Calculated properties

formula  space group  case  method  result
Magnéli phase V5O9  -  -  r2SCAN+rVV10  modulus of elasticity in shear 98 GPa; modulus of elasticity 255 GPa
Mn2Co  I4/mmm, #139  -  r2SCAN  density 7.45 g/cc; cohesive energy of the solid 3.96 eV per atom; N(EF) 0.151 per eV per atom
Cs2Na4Co2O5  P42/mnm, #136  -  r2SCAN+rVV10  modulus of elasticity in shear 20 GPa; modulus of elasticity 53 GPa
BaICl  Pnma  (001) surface  r2SCAN+rVV10  surface energy γ 0.19 J m-2